Q: What does DFT (r2SCAN) give for the (001) facet of Au₂Pt₂IrRu₂ (Pnma, No. 62)?
A: The ΔE_O* (r2SCAN) is -0.43 eV, the ΔE_F* (r2SCAN) is -0.73 eV and the E_ads(O) − E_ads(F) (r2SCAN) is 0.30 eV.